A full inhibitor layer of (dimethylamino)dimethyl(3,3,3-trifluoropropyl)silane (bound by SiMe2(C2H4CF3)(NMe2) + H* → SiC5H10F3* + C2H7N) on a-HfO$_2$ with an OH site density of 6.7 sites/nm² (1.19 nm² cell, 1.7 molecules per nm²) was studied in r2SCAN+rVV10 (remark: one patch of a glass that a learned potential made), where its largest opening diameter after removal of the most weakly bound molecule equals 7.3 Å, its van der Waals footprint of the molecules as a fraction of the surface area equals 0.74, its maximum gap diameter, d$_{max}$ equals 3.4 Å and its mean vertical distance from the surface to the molecules' topmost atoms equals 3.6 Å.